Calculated properties

Within r2SCAN, Zr10Ge6C (P-31m) is found to have a ρλ product along the least favorable axis of 41.4 ×10⁻¹⁶ Ω m².

Fe₉Ta₂La (R-3m, no. 166) was studied in r2SCAN, where its electronic density of states at the Fermi level N(E_F) equals 0.65 per eV per atom.

In5Ga5Bi (P-6m2) was studied in r2SCAN, where its absorption cross section per unit volume of a small sphere in water from 400 to 700 nm equals 5.6 μm²/μm³ and its absorption cross section per unit volume of a small sphere in water from 700 to 1350 nm equals 1.7 μm²/μm³.

C8H9IO2 (Cmc21) was studied in r2SCAN+rVV10, where its closest C–H contact distance equals 1.08 Å, its closest C–O contact distance equals 1.35 Å, its first-neighbor distance r(C–C) equals 1.39 Å and its closest C–I contact distance equals 2.09 Å.

Within r2SCAN, the 121Sb Mössbauer spectrum of AcIrSbO (P4/nmm) is found to have an isomer shift (IS) at the Sb site relative to InSb of 1.48 mm/s, a quadrupolar coupling constant at the Sb nucleus of 4.27 mm/s, an EFG tensor eigenvalue V_zz for Sb of -9.73 ×10²¹ V/m² and an EFG asymmetry parameter η at the Sb site of 0.00.

Within r2SCAN, AlPt₆Sc (P4/mmm, no. 123) is found to have an imaginary part of the interband dielectric function at 3 eV of 19 and an imaginary part of the interband dielectric function at 5 eV of 9.4.

Within r2SCAN shifted to the HSE06 gap, Pu₃PtNa₃S₈ (R-3m, no. 166) is found to have a calculated optical absorption onset relative to E_g of 0.21 eV, a direct optical absorption onset E_onset at 10 μm⁻¹ of 1.99 eV, a direct-transition absorption coefficient α(589 nm) of 15 per μm and an ideal PCE at 0.5 μm absorber thickness (direct transitions only) of 24.4 %.

HfAgF₅ (Immm, no. 71) was studied in r2SCAN, where its splitting of the top two valence bands equals 0.25 eV.